- CdZnSb2 (P212121, #19): Boltzmann equation in r²SCAN+rVV10 r2SCAN BTE coherent share of κ_lat at 300 K 13.54 %, ratio of maximum to minimum directional lattice thermal conductivity at 300 K from the Boltzmann transport equation with the r2SCAN functional 1.26, lowest directional κL at 300 K (r2SCAN, phonon BTE) 0.96 W/mK, ⟨Γ/ω⟩ (phonon BTE, r2SCAN, 300 K) 5.43 %, average lattice thermal conductivity at 300 K (r2SCAN+rVV10) 1.1 W/mK
- nickel antimonate (P42/mnm, #136): r²SCAN+U ΔEf -1.62 eV per atom
- Cu2NiSiO5 (C2/m, #12), temperature: 300, mass of: Ni, mass: 300.0: Boltzmann equation in r²SCAN+U, with Ni's mass set to 300 average phonon linewidth-to-frequency ratio at 300 K from the r2SCAN+U Boltzmann transport equation with the mass of one element modified 2.49 %, relative contribution of four-phonon processes to the scattering of heat-carrying modes at 300 K, from the r²SCAN+U Boltzmann transport equation with the atomic mass of one element modified 9.1 %, Λ50 at 300 K (phonon BTE, r2SCAN+U, mass of one element changed) 102.7 nm
- LaCo2Ge2 (I4/mmm, #139): r2SCAN meta-GGA volume per atom 17.3 Å3/atom
- Ho3S4 (Cmmm, #65), (111) face: r2SCAN meta-GGA electron work function 3.39 eV
- iron cobaltite (Imma, #74): r²SCAN+U volume per atom 10.1 Å3/atom
- MgAl2S4 (Pnma): r2SCAN meta-GGA crystallographic density Dx 2.55 g/cm^3, formation energy with respect to competing phases -31 meV atom⁻¹, cohesive energy per atom 4.36 eV per atom
- Sn4SiS6 (Cc, #9): r²SCAN+rVV10 magnetization M 0.00 μ_B/atom
- HfRh3Ge2 (P63/mmc, #194): r2SCAN meta-GGA magnetization M 0.00 μ_B/atom
- ZnGa4As4S (R3m, #160): r2SCAN meta-GGA volume per atom 22.2 Å3/atom
- B4C (Cm): HSE06 hybrid DFT highest principal lattice thermal conductivity at 300 K from the Peierls–Boltzmann equation with the HSE06 hybrid functional 190.06 W/mK, increase in lattice thermal conductivity on isotopic purification at 300 K (HSE06) 15.0 %
- Pd5Hg2In (I4/mmm, #139): r2SCAN meta-GGA B0 143 GPa
- Mg2Al2Se4S (P-3m1, #164): an optimally tuned hybrid with spin-orbit coupling calculated band gap Eg 3.03 eV
- HfPS (Immm, #71): r2SCAN meta-GGA (remark: without scattering by electrons; metallic, and in good metals electrons carry most of the heat; the lattice part leaves out scattering by electrons, so may be too high) a-axis lattice thermal conductivity at 300 K (r2SCAN, phonon BTE) 20.19 W/mK, κL along b at 300 K (r2SCAN, phonon BTE) 20.38 W/mK, κph ∥ c (300 K, BTE, r2SCAN) 13.35 W/mK, r2SCAN-BTE orientationally averaged lattice thermal conductivity at 300 K in the isotopically pure limit 18.36 W/mK, largest principal value of the r2SCAN BTE lattice thermal conductivity tensor at 300 K 20.38 W/mK
- Sc5Mo2 (C2/m): r2SCAN meta-GGA magnetization M 0.00 μ_B/atom
- antiperovskite Ca3SnO (Pm-3m, #221): r2SCAN meta-GGA crystallographic density Dx 3.79 g/cm^3, formation energy with respect to competing phases -60 meV atom⁻¹, cohesive energy per atom 4.28 eV per atom
- BaP2 (P21/c): r²SCAN+rVV10 magnetization M 0.00 μ_B/atom
- PbPt2Te3 (P-3m1): r²SCAN, for the best-conducting or the mean polarisation (remark: above a zero of ε1 at 1.01 eV that is too damped to count) energy of the first plasmon for the polarisation of highest conductivity or averaged over polarisations 17.04 eV
- sillenite-type Bi12AlO20: r2SCAN meta-GGA lowest of the three principal plasma energies 1.03 eV, intermediate-to-maximum principal plasma frequency ratio 1, flat-surface solar absorptance 83 %, visible light transmittance of a film 10 nm thick 91 %, plasmonic FOM (−Re ε/Im ε) at 633 nm 0.00, power reflection coefficient at 633 nm 16 %
- Y2ZnTe (R-3m), spin-orbit: if heavy: the bands' velocities (r²SCAN, with PBEsol's spin-orbit correction) plasma frequency (r2SCAN, with any SOC correction) 3.35 eV
- BaVTeO6 (P-31c), (10-12) surface: r2SCAN meta-GGA surface energy per unit area 0.62 J m⁻²
- tin monosulfide (Cmc21, #36): HSE06+D3 maximum phonon frequency ω_max at Γ (HSE06, no NAC) 247 cm-1, fraction of the total IR intensity in the strongest line (HSE06) 36 %, IR intensity of the strongest mode (HSE06) 661 km/mol per formula unit, ΣI_IR/V (all modes, HSE06) 40.08 km/mol per Å³, wavenumber of the most intense infrared band calculated with HSE06 153 cm-1
- Tb2(CN2)3 (C2/m): BSE on r²SCAN N K-edge linear dichroism 4.52 Mb, Bethe-Salpeter exciton binding energy Eb of the first N 1s absorption peak 0.8 eV
- ZnZrNb2O8 (P2): r²SCAN+rVV10 maximum M2 (longitudinal acoustic mode) 1.40 10⁻¹⁵ s³/kg, maximum Brillouin figure of merit n⁷p²/(ρv) 156 10⁻⁹ m² s/kg, mean refractive index change per unit pressure 1.40 10⁻³ per GPa, maximum stress-optic constant C 10.26 per TPa